compound & space group & case & functional & remark & substitution energy [eV] \\
\hline
hafnium digermanide & C2/c & tantalum substitutional on hafnium (Ta$_{Hf}$), 1 out of 10 & hybrid DFT (HSE06) & - & 1.5 \\
Ti$_{2}$NbAl$_{9}$ & I4/mmm & vanadium substitutional on titanium, 1 out of 8 & hybrid DFT (HSE06) & doubtful: it includes the strain energy of another functional's geometry & 0.4 \\
Zr$_{5}$InPb$_{3}$ & P6$_{3}$/mcm & germanium substitutional on indium (Ge$_{In}$), 1 out of 4 & hybrid DFT (HSE06) & - & -1.5 \\
LaCu$_{2}$Sb$_{2}$ & Cmme & bismuth substitutional on antimony (Bi$_{Sb}$) (4-fold site), 1 out of 12 & DFT (PBEsol) & - & 0.4 \\